Simulation summary

| formula | space group | system | method | remark | result | experiment |
|---|---|---|---|---|---|---|
| C8H6O4S2W | #2 | at 3 gigapascals | rVV10 | doubtful: the cell isn't fully relaxed | hole mass (harmonic mean over directions) 3.725 m_e | - |
| C16H8F6O6S2 | #2 | - | r2SCAN+rVV10 | doubtful | hole mass (harmonic mean over directions) 3.572 m_e | - |
| RuLi5O4 | #12 | - | DFT-LDA | - | magnetic moment 0.3 μB/atom | - |
| AlIn3NP3 | #38 | - | GGA-PBEsol | - | formation energy -0.1 eV/atom | - |
| PtTaSi | #216 | - | MS-B86bl | - | formation energy -0.3 eV/atom | - |
| Al4CO4 | Cmc21 | -0.5% uniaxial strain along [100] | HSE | - | calculated band gap 5.2 eV | - |
| AgCr3S8 | #12 | - | r²SCAN | - | magnetic moment 0.3 μB/atom | - |
| AlPd2Y | #194 | biaxially strained by +2% in the (0001) plane, cell otherwise fixed | HSE | - | density of states within about 0.2 eV of the Fermi level 0.483 states/eV per atom; energy relative to the unstrained cell 11.42 meV/atom; mean in-plane stress, positive in tension 4.671 GPa | - |
| NiIr2Mo3Si3 | #156 | - | GGA-PBEsol | - | density of states within about 0.2 eV of the Fermi level 0.575 states/eV per atom; shear modulus (Hill average) 31.33 GPa; Young's modulus (Hill average) 89.40 GPa; elastic constant C11 228.5 GPa; elastic constant C12 194.3 GPa; elastic constant C13 171.9 GPa | - |
| CBrN | #44 | - | r2SCAN+D3(BJ) | - | volume 24 Å³/atom | - |
| InHgAsSe | #160 | - | GGA-PBEsol | - | bulk modulus 53 GPa | - |
| SnPb3Te4 | #12 | biaxially strained by +0.5% in the (001) plane | GGA-PBEsol | doubtful | hole mass (harmonic mean over directions) 0.081 m_e | - |
| PbSnS2 | Amm2 | -0.5% biaxial strain in the (001) plane | MS0 | - | calculated band gap 0.5 eV | unstrained PbSnS2 (Pnma): optical gap = 1.05 eV |
| La4PtSe3 | Cmmm | - | r²SCAN | - | lattice constant a 8.719 Å; lattice constant b 12.41 Å; lattice constant c 4.235 Å; density 7.158 g/cm³; mean distance to the nearest neighbour 3.004 Å; shortest distance from Se to its first shell of neighbours 3.039 Å | - |
| C2H18HgN2O12S2 | #2 | at 1 gigapascals | r2SCAN+D3(BJ) | - | volume 9 Å³/atom | - |
| MoV2Se6 | #2 | - | r2SCAN+rVV10 | - | lattice constant a 6.635 Å; lattice constant b 7.429 Å; lattice constant c 8.168 Å; density 6.080 g/cm³; mean distance to the nearest neighbour 2.440 Å | - |